{"compound": "InGa₃Al₂N₆", "space_group": "P31m, no. 157", "method": "HSE06", "theoretical smallest direct gap [eV]": 3.382, "hole mass (harmonic mean over directions) [m_e]": 0.548}
{"compound": "NbCoTe₂", "space_group": "P3m1, no. 156", "method": "HSE03", "theoretical smallest direct gap [eV]": 1.117}
{"compound": "CsBaIrH₆", "space_group": "F-43m, no. 216", "method": "r2SCAN", "theoretical smallest direct gap [eV]": 3.269}
{"compound": "Ag₂HgGeSe₄ (100) surface", "space_group": "I-42m, no. 121", "system": "slab thickness = 14.7 Å", "method": "HSE06", "theoretical smallest direct gap [eV]": 1.211}
{"compound": "MgCdSSe (110) surface", "space_group": "P4/mmm, no. 123", "system": "slab thickness = 16.3 Å", "method": "HISS", "theoretical smallest direct gap [eV]": 2.034}
{"compound": "CaOCl", "space_group": "C2/m, no. 12", "system": "two-dimensional (2D) nanosheet, 1 monolayer", "method": "HSE06+D3", "theoretical smallest direct gap [eV]": 5.482, "hole mass (harmonic mean over directions) [m_e]": 1.632}
{"compound": "LiBaP", "space_group": "P-6m2", "system": "(11-20) surface, 17.5 Å film", "method": "WC", "theoretical smallest direct gap [eV]": 0.677}
{"compound": "monazite-type strontium selenate (001) surface", "system": "slab thickness = 10.4 Å", "method": "HSE12s", "theoretical smallest direct gap [eV]": 6.247}
{"compound": "MgZrTiO₅", "space_group": "C2/m, no. 12", "method": "LAK", "theoretical smallest direct gap [eV]": 3.584}
{"compound": "Ca₂CdO₃ (10-10) surface", "space_group": "P-3m1, no. 164", "system": "slab thickness = 8.8 Å", "method": "PBEsol", "theoretical smallest direct gap [eV]": 0.927}
{"compound": "CsAuF6", "space_group": "R-3m", "system": "(11-20) surface, 12.1 Å film", "method": "TM", "theoretical smallest direct gap [eV]": 2.617}
{"compound": "Cd₂OSe (110) surface", "space_group": "Cmc2₁, no. 36", "system": "slab thickness = 3.6 Å", "method": "r2SCAN", "theoretical smallest direct gap [eV]": 2.203}
{"compound": "SrPo", "space_group": "Fm-3m", "method": "revTPSS", "theoretical smallest direct gap [eV]": 1.813}
{"compound": "BaZn₂Sb₂ (11-20) surface", "space_group": "P-3m1, no. 164", "system": "slab thickness = 9.1 Å", "method": "LDA", "theoretical smallest direct gap [eV]": 0.766}
{"compound": "SnSiGe2", "space_group": "Pmc21", "method": "HSE06", "theoretical smallest direct gap [eV]": 0.399}
{"compound": "ZnSiO3", "space_group": "R3m", "method": "sX-LDA", "theoretical smallest direct gap [eV]": 4.581}
{"compound": "Rb₂ZrCl₂I₄", "space_group": "C2/m, no. 12", "method": "HSE06", "theoretical smallest direct gap [eV]": 2.991}
{"compound": "LaOH (110) surface", "space_group": "F-43m, no. 216", "system": "slab thickness = 6.0 Å", "method": "PBEsol", "theoretical smallest direct gap [eV]": 2.962}
{"compound": "K₂CdSbH", "space_group": "P2₁/m, no. 11", "method": "AM05", "theoretical smallest direct gap [eV]": 1.007}
{"compound": "lanthanum orthovanadate (001) surface", "space_group": "I4₁/a, no. 88", "system": "slab thickness = 14.8 Å", "method": "HISS", "theoretical smallest direct gap [eV]": 5.350}
{"compound": "CsGaBiH (11-20) surface", "space_group": "P3m1, no. 156", "system": "slab thickness = 9.1 Å", "method": "HISS", "theoretical smallest direct gap [eV]": 1.802}
{"compound": "CsSnF2Br", "space_group": "Cm", "system": "(010) surface, 3.6 Å film", "method": "HSE06", "theoretical smallest direct gap [eV]": 3.961}
{"compound": "Zr₂TiO₆ (100) surface", "space_group": "P4₂/mnm, no. 136", "system": "slab thickness = 7.1 Å", "method": "HSE06", "theoretical smallest direct gap [eV]": 4.519}
{"compound": "CaZnAs (010) surface", "space_group": "C2/m, no. 12", "system": "slab thickness = 10.5 Å", "method": "LDA", "theoretical smallest direct gap [eV]": 0.635}
{"compound": "VCoNi₂Si₅ (010) surface", "space_group": "Imm2, no. 44", "system": "slab thickness = 3.8 Å", "method": "r2SCAN", "remark": "doubtful: the gap is so narrow that the bands may be crossed or inverted", "theoretical smallest direct gap [eV]": 0.148}
{"compound": "GaAl₄AsSb₄ (11-20) surface", "space_group": "R3m, no. 160", "system": "slab thickness = 4.3 Å", "method": "HISS", "theoretical smallest direct gap [eV]": 2.468}
{"compound": "In2Ga3PAs4", "space_group": "Imm2", "system": "(010) surface, 10.2 Å film", "method": "HSE06", "theoretical smallest direct gap [eV]": 1.545}
{"compound": "TeSe (001) surface", "space_group": "P2₁2₁2₁, no. 19", "system": "slab thickness = 16.8 Å", "method": "r2SCAN", "theoretical smallest direct gap [eV]": 0.714, "measured": "bulk Se0.5Te0.5 (alloy, P3121): optical gap = 0.75 eV (approximate, nominal composition, optical absorption)"}
{"compound": "SrCaHgAs₂ (110) surface", "space_group": "Cmc2₁, no. 36", "system": "slab thickness = 12.7 Å", "method": "SG4", "theoretical smallest direct gap [eV]": 0.604}
{"compound": "indium monoarsenide (001) surface", "space_group": "P4₂/mnm, no. 136", "system": "slab thickness = 10.8 Å", "method": "HSEsol", "theoretical smallest direct gap [eV]": 0.809, "measured": "bulk InAs (zincblende, F-43m): band gap = 0.35 eV (300 K)"}
{"compound": "NaScS₂ (11-20) surface", "space_group": "R-3m, no. 166", "system": "slab thickness = 5.6 Å", "method": "HISS", "theoretical smallest direct gap [eV]": 2.910}
{"compound": "AgBi2S3F", "space_group": "P21/m", "method": "HSE06", "remark": "doubtful: it relaxed to a cell whose proportions differ from the given one's by over 8%", "theoretical smallest direct gap [eV]": 2.074}